DFT results

Q: What does ωB97M-V//ωB97X-D3(BJ) give for I⁻ formation from gaseous GaFI by electron-induced ion-pair dissociation, leaving GaF⁺ (remark: not checked against measurements)?
A: The thermochemical threshold E_th(0 K) is 8.30 eV.